Within DFT-PBEsol, stannite ZnCu2GeS4 (+1.6% uniaxial strain along [001]) is found to have an elastic strain energy of 0.900 meV per atom and a tension-positive uniaxial stress of 1.007 GPa.